Within DFT (LDA), S substituting for As (site 7 of 7) in InGa5AlAs7 (Cm) (1 in 21) (remark: doubtful: it includes the strain energy of another functional's geometry) is found to have a substitution energy of 0.11 eV.
Within DFT-PBEsol, a substitutional Pd impurity at the Cu site (Pd_Cu) in Cu1 S4 Sr1 Ta1 (P2_1/m, no. 11) (1 in 4) is found to have a substitution energy of 0.71 eV.
Within hybrid DFT (HSE06), a substitutional Li impurity at the Cd site (Li_Cd) in cadmium orthostannate (Pbam, no. 55) (1 in 8) (remark: doubtful: it includes the strain energy of another functional's geometry) is found to have a substitution energy of 0.89 eV.
A substitutional Sr impurity at the Sc site (Sr_Sc) in Al1 La2 O6 Sc1 (P2_1/c, no. 14) (1 in 4) was studied in DFT (r2SCAN), where its substitution energy equals 6.78 eV.
Within hybrid DFT (HSE06), a substitutional In impurity at the Sn site (In_Sn) in La2 Sn2 Sr1 (P4/mbm, no. 127) (1 in 12) is found to have a substitution energy of 0.79 eV.
A substitutional F impurity at the O site (F_O) (site 2 of 4) in O4 Sc2 Zn1 (R3m, no. 160) (1 in 16) was studied in DFT-PBEsol, where its substitution energy equals 1.50 eV.
Cr substituting for Si (site 3 of 4) in SnSi2N4 (Pm) (1 in 8) was studied in DFT-PBEsol, where its substitution energy equals 2.98 eV.
A substitutional Sc impurity at the Sn site (Sc_Sn) in kesterite-type copper zinc tin sulfide (1 in 4) was studied in DFT (LDA) (remark: doubtful: it includes the strain energy of another functional's geometry), where its substitution energy equals -2.70 eV.
Within MACE-MPA-0 (machine-learned potential), N substituting for C (next to 6 Zr) in HfZr3C4 (R-3m) (1 in 16) is found to have a substitution energy of -2.07 eV.
A substitutional In impurity at the Pb site (In_Pb) in Na2 Pb2 S3 (P-1, no. 2) (1 in 10) was studied in DFT (r2SCAN), where its substitution energy equals 0.70 eV.
Au substituting for Li in Li2BaMg2Si2 (R-3m) (1 in 14) was studied in r2SCAN+SOC, where its substitution energy equals -0.39 eV.
Within SCAN+rVV10, a substitutional Sb impurity at the Ta site (Sb_Ta) in trirutile magnesium tantalate (1 in 8) (remark: doubtful: it includes the strain energy of another functional's geometry) is found to have a substitution energy of 5.19 eV.
Within r2SCAN+SOC, Sb substituting for Zn in CdZnGeO4 (Imma) (1 in 4) is found to have a substitution energy of 3.38 eV.
Within PET-OMat-S (machine-learned potential), Cu substituting for Ni in Co5NiS8 (F-43m) (1 in 4) is found to have a substitution energy of 0.36 eV.
A substitutional S impurity at the Te site (S_Te) (next to 4 Cd) in Cd3 Hg2 Te5 (Cm, no. 8) (1 in 15) was studied in DFT (LDA) (remark: doubtful: it includes the strain energy of another functional's geometry), where its substitution energy equals -0.42 eV.
Within r2SCAN+SOC, a substitutional Te impurity at the P site (Te_P) (site 4 of 4) in P4 Ru1 Si4 (P1, no. 1) (1 in 24) (remark: doubtful: it includes the strain energy of another functional's geometry) is found to have a substitution energy of 2.75 eV.
Within DFT-PBEsol, a substitutional Bi impurity at the S site (Bi_S) (next to 1 Li) in Li2 S4 Th1 Tl2 (C2/m, no. 12) (1 in 16) is found to have a substitution energy of 3.33 eV.
Within TM, a substitutional Mn impurity at the Ag site (Mn_Ag) (site 1 of 2) in Ag2 Ga1 Se4 Sn1 (I-4, no. 82) (1 in 10) (remark: doubtful: it includes the strain energy of another functional's geometry) is found to have a substitution energy of -0.69 eV.
A substitutional Cu impurity at the Ga site (Cu_Ga) in Au4 Ga1 Ge3 La2 (P-4m2, no. 115) (1 in 4) was studied in DFT (r2SCAN), where its substitution energy equals 0.68 eV.
A substitutional La impurity at the Ba site (La_Ba) in Ba1 Bi3 Pt1 (P1, no. 1) (1 in 6) was studied in r2SCAN+SOC (remark: doubtful: it includes the strain energy of another functional's geometry), where its substitution energy equals 0.21 eV.
A substitutional W impurity at the Nb site (W_Nb) in Mo4 Nb3 (R-3, no. 148) (1 in 12) was studied in DFT-PBEsol, where its substitution energy equals 0.09 eV.
Within AM05, Li substituting for Sn in α-Sn (Fd-3m) (1 in 32) (remark: doubtful: it includes the strain energy of another functional's geometry) is found to have a substitution energy of 1.27 eV.
Within DFT (r2SCAN), a substitutional Ru impurity at the Ir site (Ru_Ir) in Ir1 Mg1 Nb1 Ni1 (F-43m, no. 216) (1 in 8) is found to have a substitution energy of 0.70 eV.
A substitutional Se impurity at the O site (Se_O) in Ge3 La2 O2 Sc4 (I4/mmm, no. 139) (1 in 6) was studied in BEEF-vdW (remark: doubtful: it includes the strain energy of another functional's geometry), where its substitution energy equals 4.88 eV.